* the sublimation 1/2 Ga2(tBu)4(CH5N2)2(s) → GaC9H23N2(g) (CH5N2 has SMILES CN[NH-]), molecular crystal, space group P21/c, 4 formula units per primitive cell: r2SCAN+rVV10//rev-vdW-DF2 (remark: the same calculation in rev-vdW-DF2 missed its lab check on differences between like compounds) static sublimation energy without vibrational contributions 163.9 kJ mol⁻¹, approximate solid-to-gas enthalpy change at 298 K (static energy change − 2RT) 159.0 kJ mol⁻¹
* solid Ti(C17H29)(C7H7) (C17H29 has SMILES CC(C)c1c[c-](C(C)C)c(C(C)C)c1C(C)C, C7H7 has SMILES C1=CC=C[CH-]C=C1), hypothetical molecular crystal built by substitution into the Zr analogue's structure, P21/c, 4 f.u. per primitive cell: r2SCAN-D4//rev-vdW-DF2 (remark: the same calculation in rev-vdW-DF2 missed its lab check on differences between like compounds) static sublimation energy without vibrational contributions 116.3 kJ mol⁻¹, approximate solid-to-gas enthalpy change at 298 K (static energy change − 2RT) 111.4 kJ mol⁻¹, D4 term of the sublimation energy excluding zero-point and thermal effects 80.2 kJ mol⁻¹
* solid W(C4H6)(C5H5)(allyl) (C4H6 has SMILES C=CC=C), molecular crystal, space group P21/c, 4 formula units per primitive cell, hypothetical packing copied from the Mo analogue: PBE0-D4//rev-vdW-DF2 (remark: the same calculation in rev-vdW-DF2 missed its lab check on differences between like compounds) static sublimation energy without vibrational contributions 87.9 kJ mol⁻¹, approximate solid-to-gas enthalpy change at 298 K (static energy change − 2RT) 82.9 kJ mol⁻¹, D4 term of the sublimation energy excluding zero-point and thermal effects 97.2 kJ mol⁻¹
* solid Ga(BH4)(Me)2, molecular solid, SG P212121, 4 f.u./primitive cell: PBE0-D4//rev-vdW-DF2 (remark: the same calculation in rev-vdW-DF2 missed its lab check on differences between like compounds) static sublimation energy without vibrational contributions 67.3 kJ mol⁻¹, ΔH_subl at T = 298 K 61.0 kJ mol⁻¹, D4 term of the sublimation energy excluding zero-point and thermal effects 57.1 kJ mol⁻¹
* solid-state Mo(C5H5)(CO)3H, molecular crystal, space group P21/c, Z = 4 in the primitive cell: rev-vdW-DF2 (remark: this method missed its lab check on differences between like compounds; this functional's sublimation energies depend on the pseudopotentials) static sublimation energy without vibrational contributions 85.8 kJ mol⁻¹, ΔH_subl at T = 298 K 80.4 kJ mol⁻¹, crystal dissociation energy into unrelaxed monomers 86.7 kJ mol⁻¹, monomer relaxation energy E(optimized) − E(crystal geometry) -0.9 kJ mol⁻¹
* Rh4F20 sublimation to RhF5 vapor (per 1/4 mol of Rh4F20), molecular crystal, space group P21/c, Z = 2 in the primitive cell: PBE0-D4//rev-vdW-DF2 (remark: the same calculation in rev-vdW-DF2 missed its lab check on differences between like compounds; a free molecule has an imaginary mode; a free molecule's electronic state is unsure) static sublimation energy without vibrational contributions 159.5 kJ mol⁻¹, ΔH_subl at T = 298 K 153.4 kJ mol⁻¹
* solid Zr(C15H27NSi)(C5H5)(Me) (C15H27NSi has SMILES Cc1c(C)c(C)[c-]([Si](C)(C)[N-]C(C)(C)C)c1C), molecular crystal, space group Pna21, 4 formula units per primitive cell, an ordered model of a disordered crystal: r2SCAN-D4//rev-vdW-DF2 (remark: the same calculation in rev-vdW-DF2 missed its lab check on differences between like compounds) static sublimation energy without vibrational contributions 108.1 kJ mol⁻¹, approximate solid-to-gas enthalpy change at 298 K (static energy change − 2RT) 103.1 kJ mol⁻¹, D4 term of the sublimation energy excluding zero-point and thermal effects 78.1 kJ mol⁻¹
* the sublimation In3(C2H6Sb)3(Me)6(s) → In3(C2H6Sb)3(Me)6(g) (C2H6Sb has SMILES [CH3][Sb-][CH3]), molecular crystal, space group P21/c, 4 formula units per primitive cell: rev-vdW-DF2 (remark: this method missed its lab check on differences between like compounds; this functional's sublimation energies depend on the pseudopotentials) static sublimation energy without vibrational contributions 153.8 kJ mol⁻¹, ΔH_subl at T = 298 K 149.7 kJ mol⁻¹, crystal dissociation energy into unrelaxed monomers 178.3 kJ mol⁻¹, monomer relaxation energy E(optimized) − E(crystal geometry) -24.5 kJ mol⁻¹
* solid Si6Cl12 (SMILES Cl[Si]1(Cl)[Si](Cl)(Cl)[Si](Cl)(Cl)[Si](Cl)(Cl)[Si](Cl)(Cl)[Si]1(Cl)Cl), molecular crystal, space group C2/c, Z = 2 in the primitive cell: r2SCAN+rVV10//rev-vdW-DF2 (remark: the same calculation in rev-vdW-DF2 missed its lab check on differences between like compounds) static sublimation energy without vibrational contributions 106.4 kJ mol⁻¹, ΔH_subl at T = 298 K 101.4 kJ mol⁻¹
* solid Ru(tfac)2(CO)2, molecular crystal, space group P-1, 2 formula units per primitive cell, an ordered model of a disordered crystal: rev-vdW-DF2 (remark: this method missed its lab check on differences between like compounds; this functional's sublimation energies depend on the pseudopotentials) static sublimation energy without vibrational contributions 104.9 kJ mol⁻¹, ΔH_subl at T = 298 K 99.8 kJ mol⁻¹, crystal dissociation energy into unrelaxed monomers 109.3 kJ mol⁻¹, monomer relaxation energy E(optimized) − E(crystal geometry) -4.3 kJ mol⁻¹
* solid Pd(C8H5F3NO)2 (C8H5F3NO has SMILES [O-]C(=Cc1ccccn1)C(F)(F)F), molecular crystal, space group P-1, Z = 2 in the primitive cell: r2SCAN+rVV10//rev-vdW-DF2 (remark: the same calculation in rev-vdW-DF2 missed its lab check on differences between like compounds) static sublimation energy without vibrational contributions 166.9 kJ mol⁻¹, approximate solid-to-gas enthalpy change at 298 K (static energy change − 2RT) 161.9 kJ mol⁻¹
* solid Ca(C9H19N4)2 (C9H19N4 has SMILES CC(=CC(C)=NN(C)C)[N-]N(C)C), molecular crystal, space group P21/c, Z = 4 in the primitive cell: rev-vdW-DF2 (remark: this method missed its lab check on differences between like compounds; this functional's sublimation energies depend on the pseudopotentials) static sublimation energy without vibrational contributions 145.3 kJ mol⁻¹, approximate solid-to-gas enthalpy change at 298 K (static energy change − 2RT) 140.3 kJ mol⁻¹, crystal dissociation energy into unrelaxed monomers 159.0 kJ mol⁻¹, monomer relaxation energy E(optimized) − E(crystal geometry) -13.7 kJ mol⁻¹
* sublimation 1/2 In2(dmae)2(Me)4(s) → InC6H16NO(g), molecular crystal, space group Pccn, 4 formula units per primitive cell: rev-vdW-DF2 (remark: this method missed its lab check on differences between like compounds; this functional's sublimation energies depend on the pseudopotentials) static sublimation energy without vibrational contributions 129.0 kJ mol⁻¹, approximate solid-to-gas enthalpy change at 298 K (static energy change − 2RT) 124.1 kJ mol⁻¹
* solid Er(iPr-guan)3, molecular crystal, space group P-1, Z = 2 in the primitive cell: r2SCAN-D4//rev-vdW-DF2 (remark: the same calculation in rev-vdW-DF2 missed its lab check on differences between like compounds) static sublimation energy without vibrational contributions 131.6 kJ mol⁻¹, approximate solid-to-gas enthalpy change at 298 K (static energy change − 2RT) 126.7 kJ mol⁻¹, D4 term of the sublimation energy excluding zero-point and thermal effects 99.7 kJ mol⁻¹
* solid Fe(C7H7O)2 (C7H7O has SMILES CC([O-])=C1C=CC=C1), molecular crystal, space group P21/c, Z = 4 in the primitive cell: PBE0-D4//rev-vdW-DF2 (remark: the same calculation in rev-vdW-DF2 missed its lab check on differences between like compounds) static sublimation energy without vibrational contributions 115.2 kJ mol⁻¹, ΔH_subl at T = 298 K 108.7 kJ mol⁻¹, D4 term of the sublimation energy excluding zero-point and thermal effects 106.5 kJ mol⁻¹
* solid Ti(C13H28N3)(C5H5)2 (C13H28N3 has SMILES CC(C)N=C([N-]C(C)C)N(C(C)C)C(C)C), molecular crystal, space group P21/c, Z = 4 in the primitive cell: r2SCAN+rVV10//rev-vdW-DF2 (remark: the same calculation in rev-vdW-DF2 missed its lab check on differences between like compounds) static sublimation energy without vibrational contributions 148.6 kJ mol⁻¹, approximate solid-to-gas enthalpy change at 298 K (static energy change − 2RT) 143.7 kJ mol⁻¹
* crystalline Ga(C7H13N)Cl2H (C7H13N SMILES: C1CN2CCC1CC2), molecular crystal, space group Pbcm, 4 formula units per primitive cell: rev-vdW-DF2 (remark: this method missed its lab check on differences between like compounds; this functional's sublimation energies depend on the pseudopotentials) static sublimation energy without vibrational contributions 111.7 kJ mol⁻¹, ΔH_subl at T = 298 K 107.0 kJ mol⁻¹, crystal dissociation energy into unrelaxed monomers 115.6 kJ mol⁻¹, monomer relaxation energy E(optimized) − E(crystal geometry) -3.8 kJ mol⁻¹
* solid Mo(C8H12Ge)(CO)3 (C8H12Ge has SMILES [CH2-][Ge]([CH3])([CH3])[c]1cc[cH-]c1), molecular crystal, space group P-1, Z = 4 in the primitive cell: r2SCAN+rVV10//rev-vdW-DF2 (remark: the same calculation in rev-vdW-DF2 missed its lab check on differences between like compounds) static sublimation energy without vibrational contributions 106.2 kJ mol⁻¹, approximate solid-to-gas enthalpy change at 298 K (static energy change − 2RT) 101.2 kJ mol⁻¹
* solid C8H22Cl2Ge3N2 (SMILES [CH3][Ge]([CH3])([CH3])[N]1CC[N]([Ge]([CH3])([CH3])[CH3])[Ge]1([Cl])[Cl]), molecular crystal, space group Pbcn, 4 formula units per primitive cell, hypothetical packing copied from the Si analogue: r2SCAN+rVV10//rev-vdW-DF2 (remark: the same calculation in rev-vdW-DF2 missed its lab check on differences between like compounds) static sublimation energy without vibrational contributions 107.3 kJ mol⁻¹, approximate solid-to-gas enthalpy change at 298 K (static energy change − 2RT) 102.3 kJ mol⁻¹
* sublimation 1/2 Ag2(thd)2(PEt3)2(s) → AgC17H34O2P(g), molecular crystal, space group P-1, Z = 2 in the primitive cell: r2SCAN+rVV10//rev-vdW-DF2 (remark: the same calculation in rev-vdW-DF2 missed its lab check on differences between like compounds) static sublimation energy without vibrational contributions 155.8 kJ mol⁻¹, approximate solid-to-gas enthalpy change at 298 K (static energy change − 2RT) 150.9 kJ mol⁻¹
* sublimation 1/2 Ga2(C8H15N2)2(Et)4(s) → GaC12H25N2(g) (C8H15N2 has SMILES CCC(C)N=C1CCC[N-]1), hypothetical molecular crystal built by substitution into the Al analogue's structure, P21/c, 2 f.u. per primitive cell: PBE0-D4//rev-vdW-DF2 (remark: the same calculation in rev-vdW-DF2 missed its lab check on differences between like compounds) static sublimation energy without vibrational contributions 118.0 kJ mol⁻¹, ΔH_subl at T = 298 K 112.5 kJ mol⁻¹
* solid Ru(C12H27P)2(C3H5O3)2(CO)2 (C12H27P has SMILES CCCCP(CCCC)CCCC, C3H5O3 has SMILES COCC(=O)[O-]), molecular crystal, space group C2/c, Z = 2 in the primitive cell: rev-vdW-DF2 (remark: this method missed its lab check on differences between like compounds; this functional's sublimation energies depend on the pseudopotentials) static sublimation energy without vibrational contributions 225.6 kJ mol⁻¹, approximate solid-to-gas enthalpy change at 298 K (static energy change − 2RT) 220.7 kJ mol⁻¹, crystal dissociation energy into unrelaxed monomers 246.3 kJ mol⁻¹, monomer relaxation energy E(optimized) − E(crystal geometry) -20.7 kJ mol⁻¹
* solid Zn(C11H25NPSe)2 (C11H25NPSe has SMILES CC(C)N=P([Se-])(C(C)(C)C)C(C)(C)C), molecular crystal, space group P21: PBE0-D4//rev-vdW-DF2 (remark: the same calculation in rev-vdW-DF2 missed its lab check on differences between like compounds) static sublimation energy without vibrational contributions 129.3 kJ mol⁻¹, ΔH_subl at T = 298 K 127.1 kJ mol⁻¹, D4 term of the sublimation energy excluding zero-point and thermal effects 144.0 kJ mol⁻¹
* solid Ga(C6H15N)Br3 (C6H15N has SMILES CCN(CC)CC), molecular crystal, space group Pna21, 4 formula units per primitive cell, hypothetical packing copied from the Al analogue, an ordered model of a disordered crystal: rev-vdW-DF2 (remark: this method missed its lab check on differences between like compounds; this functional's sublimation energies depend on the pseudopotentials) static sublimation energy without vibrational contributions 117.6 kJ mol⁻¹, approximate solid-to-gas enthalpy change at 298 K (static energy change − 2RT) 112.7 kJ mol⁻¹, crystal dissociation energy into unrelaxed monomers 121.3 kJ mol⁻¹, monomer relaxation energy E(optimized) − E(crystal geometry) -3.7 kJ mol⁻¹
* NbOCl3(s) → NbOCl3(g), 1D chain structure, P-421m, 4 f.u. per primitive cell: r2SCAN+rVV10//rev-vdW-DF2 (remark: the same calculation in rev-vdW-DF2 missed its lab check on differences between like compounds) static sublimation energy without vibrational contributions 132.0 kJ mol⁻¹, ΔH_subl at T = 298 K 127.8 kJ mol⁻¹
* solid Zr(C12H20N)(C7H7) (C12H20N has SMILES CC(C)(C)c1ccc(C(C)(C)C)[n-]1, C7H7 has SMILES C1=CC=C[CH-]C=C1), molecular crystal, space group P21/c, Z = 4 in the primitive cell: r2SCAN-D4//rev-vdW-DF2 (remark: the same calculation in rev-vdW-DF2 missed its lab check on differences between like compounds) static sublimation energy without vibrational contributions 105.5 kJ mol⁻¹, approximate solid-to-gas enthalpy change at 298 K (static energy change − 2RT) 100.5 kJ mol⁻¹, D4 term of the sublimation energy excluding zero-point and thermal effects 70.8 kJ mol⁻¹
* sublimation Zn2(C7H12NS2)4(s) → Zn2(C7H12NS2)4(g) (C7H12NS2 has SMILES S=C([S-])N1CCCCCC1), molecular crystal, space group P21/c, Z = 2 in the primitive cell: r2SCAN+rVV10//rev-vdW-DF2 (remark: the same calculation in rev-vdW-DF2 missed its lab check on differences between like compounds) static sublimation energy without vibrational contributions 298.6 kJ mol⁻¹, approximate solid-to-gas enthalpy change at 298 K (static energy change − 2RT) 293.7 kJ mol⁻¹
* the sublimation 1/2 Al2(C6H14NO)2(Me)4(s) → AlC8H20NO(g) (C6H14NO has SMILES CNCC(C)(C)C[O-]), molecular crystal, space group P21/c, 2 formula units per primitive cell: r2SCAN+rVV10//rev-vdW-DF2 (remark: the same calculation in rev-vdW-DF2 missed its lab check on differences between like compounds) static sublimation energy without vibrational contributions 140.9 kJ mol⁻¹, approximate solid-to-gas enthalpy change at 298 K (static energy change − 2RT) 135.9 kJ mol⁻¹
* solid Al(C13H35N3Si3)Cl (C13H35N3Si3 has SMILES C[Si](C)(C)[N-]CCN(CC[N-][Si](C)(C)C)[Si](C)(C)C), molecular crystal, space group P21/c, 4 formula units per primitive cell: rev-vdW-DF2 (remark: this method missed its lab check on differences between like compounds; this functional's sublimation energies depend on the pseudopotentials) static sublimation energy without vibrational contributions 134.8 kJ mol⁻¹, approximate solid-to-gas enthalpy change at 298 K (static energy change − 2RT) 129.9 kJ mol⁻¹, crystal dissociation energy into unrelaxed monomers 143.2 kJ mol⁻¹, monomer relaxation energy E(optimized) − E(crystal geometry) -8.3 kJ mol⁻¹
* solid Zn(acac)2(py), molecular crystal, space group P21/c, Z = 4 in the primitive cell: rev-vdW-DF2 (remark: this method missed its lab check on differences between like compounds; this functional's sublimation energies depend on the pseudopotentials) static sublimation energy without vibrational contributions 157.6 kJ mol⁻¹, approximate solid-to-gas enthalpy change at 298 K (static energy change − 2RT) 152.6 kJ mol⁻¹, crystal dissociation energy into unrelaxed monomers 170.1 kJ mol⁻¹, monomer relaxation energy E(optimized) − E(crystal geometry) -12.5 kJ mol⁻¹
* solid In(C15H22BN6) (C15H22BN6 has SMILES Cc1cc(C)n([BH-](n2nc(C)cc2C)n2nc(C)cc2C)n1), molecular crystal, space group Pnma, Z = 4: r2SCAN-D4//rev-vdW-DF2 (remark: the same calculation in rev-vdW-DF2 missed its lab check on differences between like compounds) static sublimation energy without vibrational contributions 132.6 kJ mol⁻¹, approximate solid-to-gas enthalpy change at 298 K (static energy change − 2RT) 127.6 kJ mol⁻¹, D4 term of the sublimation energy excluding zero-point and thermal effects 84.5 kJ mol⁻¹
* solid In(C5H10NOS)3 (C5H10NOS has SMILES CCN(CC)C(=O)[S-]), molecular crystal, space group P-1, Z = 2 in the primitive cell: r2SCAN-D4//rev-vdW-DF2 (remark: the same calculation in rev-vdW-DF2 missed its lab check on differences between like compounds) static sublimation energy without vibrational contributions 169.6 kJ mol⁻¹, ΔH_subl at T = 298 K 165.3 kJ mol⁻¹, D4 term of the sublimation energy excluding zero-point and thermal effects 100.0 kJ mol⁻¹